DFT results

crystal & symmetry & system & theory & remark & electron effective mass [electron masses] \\
\hline
C$_3$HfSi$_2$ & Imm2 & - & DFT (r2SCAN) & - & 0.32 \\
MgSn5Te6 & C2/m & - & vdW-DF3-opt1 & doubtful: the gap is so narrow that the bands may be inverted & 0.21 \\
F$_4$H$_2$HfK$_2$ & Amm2 & - & TASK & - & 1.18 \\
Bi$_2$S$_3$Sb$_2$Te$_3$ & Pm & - & r²SCAN+D3(BJ) & - & 0.19 \\
Br$_2$CaClK & Cmcm & - & r²SCAN+D3(BJ)-ATM & - & 0.78 \\
Cl$_3$IPdRb$_2$ & Amm2 & - & rVV10 & - & 0.85 \\
AuBS2 & P21 & - & mBJ & - & 0.68 \\
AlGa$_2$In$_2$Sb$_5$ & I$\bar{4}$m2 & - & DFT (r2SCAN) & - & 0.03 \\
HgMgS$_2$ & R$\bar{3}$m & - & DFT (PBEsol) & - & 0.27 \\
Cl$_3$Fr$_4$I$_3$K$_2$ & P$\bar{3}$m1 & - & DFT (r2SCAN) & - & 0.39 \\
BiSbSc$_2$Te$_6$ & Pm & - & TM & doubtful & 0.79 \\
Sb$_2$SiTe$_4$ & R$\bar{3}$m & - & optPBE-vdW & - & 0.09 \\
Cs$_2$H$_2$SSe & P$\bar{1}$ & - & r²SCAN+D3(BJ) & - & 0.40 \\
YLuF6 & Fm-3m & - & DFT (r2SCAN) & - & 0.64 \\
Hg$_2$S$_3$SeZn$_2$ & Cm & - & DFT (PBEsol) & - & 0.06 \\
Ag$_3$Bi$_2$CuO$_6$ & Pc & - & DFT (r2SCAN) & - & 1.86 \\
Fr$_2$Pd$_3$Te$_4$ & Fmmm & - & hybrid DFT (HSE06) & - & 0.55 \\
Al$_5$As$_4$Ga$_2$InSb$_4$ & P1 & - & DFT (r2SCAN) & - & 0.22 \\
KLa$_2$NaO$_{12}$Sn$_4$ & I4/mmm & - & DFT (r2SCAN) & - & 0.24 \\
C$_6$FeN$_6$Sn$_2$ & P$\bar{3}$ & 2D sheet, 1 layer & TM & doubtful: the result may have an error that comes from the set-up or the analysis & 1.04 \\
ClFH$_4$K$_6$ & C2/m & - & HISS & - & 0.54 \\
GeO$_6$Pb$_2$Si & Fm$\bar{3}$m & - & MS2 & - & 0.23 \\
F$_{18}$Ge$_2$SnSr$_3$ & R32 & - & GAM & - & 0.71 \\
alpha-gallium telluride & - & 2D sheet, 1 layer & GLLB-SC & - & 0.32 \\